α-quartz O2Si (No. 154), boron–nitrogen defect pair (B_Si–N_O), charge -1, spin 1/2, about C1 symmetry, nucleus: Si with 4 O at 1.58 to 1.63 Å, 3.71 Å from the atom with the most spin
functional: PBEsol on HSE06 geometries
net unpaired spin inside the atomic Voronoi polyhedron: 0.003 electrons

bond-breaking step MoCl5* → MoCl4* + Cl* on hydrogen-precovered molybdenum (110), 10.7 H nm⁻², slab area 1.12 × 10⁻¹⁴ cm² per cell
functional: rev-vdW-DF2
remark: this method missed its lab check on clean surfaces' barriers; the saddle has no imaginary mode on a rigid slab; the layer rearranges into a higher form than its reference, and a lower one may exist; the clean surface's value is doubtful
transition-state destabilization relative to the clean surface, both energies referenced to the gas (positive = less stable): 1.59 eV

Si(100)-(2×1), with one Cl on each dimer atom versus methylated amorphous SiO2 (a model of SiOCH), with 2.8 Si-CH3 and 1.4 OH per nm², initial uptake of tricarbonyl(2,3-dimethylbutadiene)ruthenium with no inhibitor, precursor gas at 10 Pa
functional: transition-state theory on optB88-vdW//r²SCAN+rVV10 (no better than guessing on published processes)
remark: r2SCAN+rVV10 missed its lab check on sticking probabilities; first steps on ideal surfaces, not a film's selectivity; one patch of a glass that a learned potential made; the limits are for a further step that takes 1 s or no time; the slab may have a lower form; this approach missed its lab check on selectivity; uptake on Cl-terminated Si may be too low; uptake on SiOCH may be too low
log10 relative uptake rate (Cl-terminated Si vs. SiOCH, 250 °C, lower limit): -4.8
log10 relative uptake rate (Cl-terminated Si vs. SiOCH, 350 °C, lower limit): -3.6
log10 uptake rate ratio (Cl-terminated Si/SiOCH, 250 °C, upper bound): -3.0
log10 uptake rate ratio (Cl-terminated Si/SiOCH, 350 °C, upper bound): -1.1

hexagonal Ru (No. 194), copper diffusion by exchange with a vacancy, on the Ru sublattice, in a pair with one Ru vacancy
functional: PBEsol on r²SCAN geometries
remark: the same calculation in r2SCAN missed its lab check on differences between solutes
diffusion activation energy at the equilibrium vacancy concentration: 4.96 eV
diffusion activation energy at constant vacancy concentration: 1.92 eV

Si(001)-(2×1):H surface (termination intact outside the sites involved), band of the Si-Cl stretch of Cl bonded to Si (mixed with the motion of the slab's own bonds; one mode per cell) at the reacting site before the step Cl* + H* → HCl(g) (with both atoms from the first of two neighbouring top atoms that aren't dimerised (SiH-Cl and SiH-H); each site atom also has an outer H), computational cell 2.4 nm² in area
functional: DFT-PBEsol
remark: not checked against measurements
IIR per cell (E ⊥ surface): 21 km/mol

glassy In2O3, In atom (bonded to 5 O; 2.59 Å from the defect) at an O vacancy holding two H (charge +2; as one H on metal and a hydroxyl; the missing O was bonded to 4 In; nearest metals In at 1.9 Å, In at 2.2 Å, In at 2.3 Å, In at 2.5 Å and In at 3.7 Å)
functional: DFT-r2SCAN
remark: such values missed their lab check, which had only other elements; a learned potential made the glass; the sign means little, as η is near 1
¹¹⁵In quadrupole coupling C_Q (eQV_zz/h): 260 MHz
ηQ: 0.97

cuprite (Cu2O), zinc at the copper position (Zn_Cu)
functional: DFT-HSE06
remark: spin-orbit coupling matters here, and is left out; this method missed its lab check
(+1/0) thermodynamic transition level above the valence band edge: 1.37 eV
donor ionization energy (+1/0): 0.66 eV

a-Si3N4 with 4.3 NH2/nm² and 4.3 NH/nm², tetrakis(dimethylamido)hafnium adsorbed on a full inhibitor layer of butylamine (bound by BuNH2 → C4H11N*; 1.7 per nm²), 1.16 nm² of surface per supercell
functional: r²SCAN+rVV10
remark: one patch of a glass that a learned potential made; the reference layer relaxed to a lower form; the slab has a lower form
closest N···H contact, N of the molecule to H of the surface: 2.31 Å
closest Hf···N contact, Hf of the molecule to N of the surface: 2.61 Å
precursor Hf height above the top non-hydrogen atom of the undisturbed layer: -2.2 Å
q_Bader of the adsorbed molecule: -0.06 e

amorphous In-Ga-Zn oxide (In:Ga:Zn = 5:1:6), O atom (bonded to 2 In, 1 Ga and 1 Zn; 3.32 Å from the defect) at an O vacancy (charge +2; the missing O was bonded to 4 In; nearest metals In at 1.8 Å, In at 2.2 Å, In at 2.2 Å, In at 2.8 Å and In at 3.6 Å)
functional: HSE06 on r²SCAN geometries
remark: such values missed their lab check; a learned potential made the glass; includes a lasting rearrangement of the glass
¹⁷O quadrupole coupling constant (C_Q): -3.50 MHz

4H-SiC (P63mc), interstitial C, net spin 1 μB at charge +1 and 2 μB at charge 0
functional: DD-r²SCAN + one-dimensional multiphonon theory with HSE06 coupling
remark: the spin is unsure; from an extrapolated curve; other routes probably dominate; depends on where the coupling is taken; such values missed their lab check badly, and real capture can be far faster
σp(T = 300 K) for direct multiphonon capture of a hole at a defect of charge 0: 2.2e-20 cm²

the Σ3 (111)[1-10] symmetric tilt grain boundary in fcc Ir
functional: RPBE
remark: not checked against measurements
ideal work of separation: 4.03 J m-2

amorphous InGaZnO4 (cooled at 3 K/ps), Zn atom (neighbours O at 1.92, 1.99 and 2.14 Å; H at 1.66 Å; nearest metal Ga at 2.94 Å; 1.66 Å from the defect) at an O vacancy holding two H (charge 0; as two H on metals; the missing O was bonded to 3 In and 1 Zn; nearest metals Zn at 1.9 Å, In at 2.2 Å, In at 2.2 Å, In at 2.3 Å and Ga at 3.1 Å)
functional: DFT-r2SCAN
remark: such values missed their lab check; a learned potential made the glass
⁶⁷Zn C_Q: 18.7 MHz
ηQ: 0.27

SiH2SiH2 adspecies on the Si termination of CoSi2(111)
functional: rev-vdW-DF2
remark: a bond is so stretched that an adsorbate may be little more than its pieces; some starts fell apart, so it may be short-lived
net atoms-in-molecules (AIM) charge of the adsorbate: 0.26 e
ΔΦ (after minus before adsorption) at one adsorbate per 1.12 nm²: -0.30 eV
top harmonic vibrational frequency of the adsorbed species: 2129 cm-1

electron-impact ion-pair formation from gas-phase OsO2F giving OsOF⁺ and O⁻
functional: PBE0-D3(BJ)//ωB97X-D3(BJ)
remark: not checked against measurements; a ground state's spin is unsure
Eth (thermochemical, 0 K): 14.22 eV

a-In–Ga–Zn–O with cation ratio In:Ga:Zn = 1:2:1, Ga atom (neighbours O at 1.81, 1.86 and 1.88 Å; H at 1.58 Å; nearest metal In at 3.04 Å; 1.58 Å from the defect) at an O vacancy holding one H (charge -1; as H on metal; the missing O was bonded to 1 In and 2 Ga; nearest metals Ga at 1.9 Å, In at 2.5 Å, Ga at 2.7 Å, In at 3.0 Å and In at 3.6 Å)
functional: HSE06 ΔSCF on r²SCAN geometries
remark: not checked against measurements; a learned potential made the glass; metals trap two of the electrons, and in HSE06 such forms are almost never as stable as charge +1; includes a lasting rearrangement of the glass; without the cell's charged background, about 0.2 eV higher per unit of positive charge
EB(Ga 2p) − ⟨EB(Ga 2p, defect-free film)⟩: -0.30 eV

the gas-phase protolysis MoCl5 + (CH3)3CNH2 → Mo((CH3)3CNH)Cl4 + HCl
functional: ωB97M-V//ωB97X-D3(BJ)
remark: this method missed its lab check on activation energies
enthalpic barrier at 298 K from infinitely separated reactants along the doublet reaction path: 15.7 kJ/mol